HSE06 on r²SCAN geometries run on amorphous InGaZnO4 (cooled at 3 K/ps), O atom (bonded to 1 In and 2 Ga; 3.58 Å from the defect) at an O vacancy (charge 0; the missing O was bonded to 1 In and 2 Ga; nearest metals Ga at 1.7 Å, In at 1.9 Å, Ga at 2.4 Å, In at 3.3 Å and Ga at 3.4 Å) (remark: such values missed their lab check; a learned potential made the glass) finished: ¹⁷O QCC (C_Q) = 4.70 MHz
HSE06 on r²SCAN geometries run on amorphous Ga-Zn-O with Ga:Zn = 5:1, O atom (bonded to 4 Ga; to 3 Ga without the defect; 3.70 Å from the defect) at an O vacancy holding one H (charge +1; as H on metal; the missing O was bonded to 3 Ga; nearest metals Ga at 1.7 Å, Ga at 1.8 Å, Ga at 2.2 Å, Ga at 3.5 Å and Ga at 3.5 Å) (remark: such values missed their lab check; a learned potential made the glass) finished: ¹⁷O QCC (C_Q) = 3.42 MHz
r2SCAN run on non-crystalline Ga2O3, O atom (bonded to 3 Ga at 1.87 to 1.94 Å), defect-free, melt-quenched sample 2 (remark: such values missed their lab check; a learned potential made the glass) finished: ¹⁷O QCC (C_Q) = 5.96 MHz, quadrupolar asymmetry parameter η_Q = 0.20
LAK on r²SCAN geometries run on In-Ga-Zn oxide (amorphous, 5:1:6 metal atomic ratio), O atom (bonded to 3 In and 1 Zn; 3.64 Å from the defect) at interstitial H (charge +1; as a hydroxyl; nearest metals Zn at 2.4 Å, Zn at 2.6 Å, In at 2.7 Å, In at 2.9 Å and Zn at 3.0 Å) (remark: such values missed their lab check; a learned potential made the glass) finished: ¹⁷O QCC (C_Q) = -1.78 MHz
LAK on r²SCAN geometries run on In-Ga-Zn oxide (amorphous, 3:1:2 metal atomic ratio), O atom (of a hydroxyl; neighbours Zn at 1.94 Å (which has 4 O), In at 2.13 Å (6 O), In at 2.31 Å (5 O); H at 1.046 Å; 1.05 Å from the defect) at interstitial H (charge +1; as a hydroxyl; nearest metals Zn at 2.3 Å, Zn at 2.4 Å, In at 2.6 Å, In at 2.6 Å and In at 2.8 Å) (remark: such values missed their lab check; a learned potential made the glass) finished: ¹⁷O QCC (C_Q) = -2.82 MHz, quadrupolar asymmetry parameter η_Q = 0.50
HSE06 on r²SCAN geometries run on amorphous In-Zn-O with In:Zn = 1:5, O atom (bonded to 1 In and 3 Zn at 1.94 to 2.12 Å), defect-free, melt-quenched sample 2 (remark: such values missed their lab check; a learned potential made the glass) finished: ¹⁷O QCC (C_Q) = 2.02 MHz
r2SCAN run on amorphous Ga-Zn-O with Ga:Zn = 1:2, O atom (bonded to 1 Ga and 2 Zn; 3.87 Å from the defect) at interstitial H (charge -1; as a hydroxyl; nearest metals Zn at 2.3 Å, Zn at 2.4 Å, Ga at 2.6 Å, Ga at 2.6 Å and Ga at 2.9 Å) (remark: such values missed their lab check; a learned potential made the glass; metals trap two of the electrons, and in HSE06 such forms are almost never as stable as charge +1) finished: ¹⁷O QCC (C_Q) = 5.27 MHz, quadrupolar asymmetry parameter η_Q = 0.15
r2SCAN run on In-Ga-Zn oxide (amorphous, 2:2:1 metal atomic ratio), O atom (bonded to 1 In and 2 Ga; 3.66 Å from the defect) at interstitial H (charge -1; as a hydroxyl; nearest metals Ga at 2.4 Å, Zn at 2.4 Å, Ga at 2.6 Å, In at 2.8 Å and Zn at 2.9 Å) (remark: such values missed their lab check; a learned potential made the glass; it may ionize in a larger cell; metals trap two of the electrons, and in HSE06 such forms are almost never as stable as charge +1) finished: ¹⁷O QCC (C_Q) = 4.29 MHz, quadrupolar asymmetry parameter η_Q = 0.83
HSE06 on r²SCAN geometries run on amorphous In-Zn-O with In:Zn = 1:1, O atom (bonded to 2 In and 2 Zn at 1.92 to 2.36 Å), defect-free, melt-quenched sample 1 (remark: such values missed their lab check; a learned potential made the glass) finished: ¹⁷O QCC (C_Q) = 2.85 MHz
LAK on r²SCAN geometries run on amorphous In-Zn-O with In:Zn = 5:1, O atom (bonded to 3 In and 1 Zn; 3.25 Å from the defect) at an O vacancy (charge +2; the missing O was bonded to 4 In and 1 Zn; nearest metals Zn at 2.2 Å, In at 2.5 Å, In at 2.6 Å, In at 2.7 Å and In at 2.8 Å) (remark: such values missed their lab check; a learned potential made the glass) finished: ¹⁷O QCC (C_Q) = -1.63 MHz
HSE06 on r²SCAN geometries run on In-Ga-Zn oxide (amorphous, 4:1:1 metal atomic ratio), O atom (bonded to 1 In, 1 Ga and 2 Zn at 1.83 to 2.17 Å), defect-free, melt-quenched sample 2 (remark: such values missed their lab check; a learned potential made the glass) finished: ¹⁷O QCC (C_Q) = -2.59 MHz
HSE06 on r²SCAN geometries run on amorphous In-Ga-Zn oxide (In:Ga:Zn = 1:1:2), O atom (bonded to 1 Ga and 2 Zn; 3.30 Å from the defect) at an O vacancy (charge 0; the missing O was bonded to 2 Ga and 1 Zn; nearest metals Ga at 1.5 Å, Ga at 1.8 Å, Ga at 3.2 Å, Zn at 3.3 Å and Zn at 3.4 Å) (remark: such values missed their lab check; a learned potential made the glass; includes a lasting rearrangement of the glass) finished: ¹⁷O QCC (C_Q) = 6.12 MHz